Computed values

Task: estimate the r2SCAN+D3(BJ) result for ordered Sc0.5In0.5N [C2/c, No. 15].
Answer: calculated largest gap near E_F 2.139 eV and calculated energy gap between occupied and unoccupied states 2.139 eV

Q: What does HISS give for a 2D form of HfW2O8 (hafnium tungstate) [P-3m1, No. 164] (3L)?
A: The electron affinity χ is 4.87 eV.

Q: What does rVV10 give for a 2D form of Cu2MoSe4 [I-42m, No. 121] (1-layer slab)?
A: The electron affinity χ is 4.39 eV.

Task: estimate the PET-OMat-S (machine-learned potential) result for a neutral Cu monovacancy (V_{Cu}) (next to 2 Cu and 10 Ni) in Ni8Cu3 [C2/m, No. 12] (in the nickel-rich limit, using a cell of 33 atoms).
Answer: formation energy E_f 1.62 eV

Q: What does Stillinger-Weber (force field) give for the (010) surface of ordered CdSe0.5Te0.5 [Pmn21, No. 31] (8.9 Å thick layer)?
A: The surface energy is 0.62 J/m2.

Task: estimate the DFT (PBEsol) result for Ta incorporated on the Nb sublattice (Ta_{Nb}) in NbW2Mo [Fm-3m, No. 225] (doped with 25% tantalum).
Answer: density of states within about 0.4 eV of the Fermi energy 0.434 states/eV per atom

Task: estimate the DFT (PBEsol) result for Ga incorporated on the vanadium sublattice (Ga_{V}) in UV2O6 [P-31m, No. 162] (1 out of 6).
Answer: lattice parameter a 4.948 angstrom, unit-cell parameter c 4.764 angstrom, average distance from the dopant site to its 6 nearest neighbors 1.984 angstrom and volumetric strain based on volume per atom -0.063 %

Q: What does rMS-RPBEl give for the (11-20) surface of ScSe [P-6m2] (12.6 Å film)?
A: The electron work function is 3.01 eV.

Task: estimate the r2SCAN meta-GGA result for a Zn-on-B substitution in B2CS [I-42d, tetragonal] (1 in 32).
Answer: lattice parameter a 4.176 angstrom, unit-cell parameter c 8.256 angstrom, average distance from the dopant site to its 2 nearest neighbors 1.933 angstrom and volumetric strain based on volume per atom 2.017 %

Q: What does r2SCAN meta-GGA give for a neutral C monovacancy (V_{C}) in Ti3SiCN [P-3m1, No. 164] (48-atom cell, μ_i = μ_i(pure element))?
A: The formation energy E_f is 2.53 eV.

Q: What does HSE06 hybrid DFT give for ordered LaCoGe0.5Si0.5 [P4mm, No. 99]?
A: The density of states within about 0.4 eV of the Fermi energy is 0.524 states/eV per atom, the spin polarization ratio near the Fermi energy is -11.05 % and the max. atomic spin moment m_s is 0.933 Bohr magnetons.

Q: What does PET-OMAD-S (machine-learned potential) give for the (11-20) surface of wurtzite copper hydride (7.1 Å thick layer)?
A: The surface energy is 0.50 J/m2.

Task: estimate the HSE06 hybrid DFT result for the (11-20) surface of HgAsP [R3m, No. 160] (5.1 Å thick layer).
Answer: calculated E_g (direct) 1.707 eV

Task: estimate the DFT (PBEsol) result for the (110) surface of RuPtNi2Al4 [P4mm, No. 99] (10.6 Å thick layer).
Answer: surface energy 1.78 J/m2

Q: What does r2SCAN meta-GGA give for the (11-20) surface of Sb4Te3 [R-3m, No. 166] (8.6 Å thick layer)?
A: The VBM depth below vacuum is 4.62 eV.

Task: estimate the r2SCAN meta-GGA result for Co incorporated on the Ti sublattice (Co_{Ti}) in TiS3 (titanium trisulfide) [P21/m, No. 11] (1 out of 8).
Answer: total magnetic moment per cell 1 Bohr magnetons and max. atomic spin moment m_s 1.187 Bohr magnetons

Q: What does HSE06 hybrid DFT give for Ni3ZnO7 [R-3, No. 148]?
A: The cell volume per atom is 10.1 Å3/atom.

Q: What does GAM give for ordered ZnS0.4Se0.2Te0.4 [Cm, No. 8]?
A: The calculated E_g (direct) is 1.236 eV.

Q: What does HSE06 hybrid DFT give for Co incorporated on the Ni sublattice (Co_{Ni}) (4-fold site) in CaLa2Ni4Ga2 [C2/m, No. 12] (1 out of 12)?
A: The density of states within about 0.4 eV of the Fermi energy is 0.480 states/eV per atom.

Task: estimate the HSE06 hybrid DFT result for Sb incorporated on the Ge sublattice (Sb_{Ge}) (9-fold site) in FeCo2Ge2 [Pmma, No. 51] (doped with 25% antimony).
Answer: density of states within about 0.4 eV of the Fermi energy 0.236 states/eV per atom, spin polarization ratio near the Fermi energy 28.69 %, total magnetic moment per cell 12.77 Bohr magnetons and max. atomic spin moment m_s 3.248 Bohr magnetons

Task: estimate the HSE06 hybrid DFT result for MgGa2S2Se2 [P1, No. 1].
Answer: direction-averaged hole mass m_h (harmonic mean) 0.571 mₑ

Q: What does DFT-LDA give for vanadium incorporated on the Ta sublattice in Sr2ZrTaO6 [P-1, No. 2] (1 out of 4) (remark: doubtful: it includes the strain energy of another functional's geometry)?
A: The substitution energy is 0.10 eV.

Q: What does rMS-RPBEl give for the (0001) surface of V3C2 [R-3c, No. 167] (9.1 Å thick layer)?
A: The electron work function is 4.95 eV.

Task: estimate the r2SCAN meta-GGA result for the (010) surface of Ge6SiC [Cm] (9.4 Å film) (remark: doubtful: the gap is so narrow that the bands may be crossed or inverted).
Answer: calculated E_g (direct) 0.258 eV

Q: What does DFT (PBEsol) give for a (11-20)-oriented film of YPd2Sb (~11 Å thick, indexed on the ordered crystal's axes)?
A: The lattice parameter a is 7.804 angstrom, the unit-cell parameter b is 8.937 angstrom, the mean nearest-neighbor separation is 2.743 angstrom and the vertical distance between the top and bottom atoms is 9.229 angstrom.

Q: What does r2SCAN+D3(BJ) give for Sb3AsTe3 [Pm] (remark: doubtful: it includes the strain energy of another functional's geometry)?
A: The formation energy per atom is -0.04 eV per atom.

Task: estimate the r2SCAN+D3(BJ)-ATM result for the (10-10) surface of Be3N2 (beryllium nitride) [P63/mmc, No. 194] (4.9 Å thick layer).
Answer: surface energy 2.00 J/m2

Q: What does r2SCAN meta-GGA give for the (111) surface of BaBi3 [Pm-3m, No. 221] (5.8 Å thick layer) (remark: doubtful)?
A: The density of states within about 0.2 eV of the Fermi energy is 0.368 states/eV per atom.

Q: What does mBEEF give for the (100) surface of K2CdGeSe4 [I-42m] (11.9 Å film)?
A: The electron affinity χ is 3.65 eV.

Q: What does HSE06 hybrid DFT give for Fe2CoNi5 [Cmmm, No. 65]?
A: The formation energy per atom is -0.24 eV per atom.

Q: What does HSE06+D3(BJ) give for SbAsSe4 [Cm, No. 8] (remark: doubtful: it includes the strain energy of another functional's geometry)?
A: The alloy formation enthalpy from the C2/m parent compounds AsSe2 and SbSe2 is 11.29 meV per atom.

Q: What does HSE06 hybrid DFT give for the (100) surface of InGaWO6 [P-421m, No. 113] (4.7 Å thick layer)?
A: The electron affinity χ is 4.84 eV.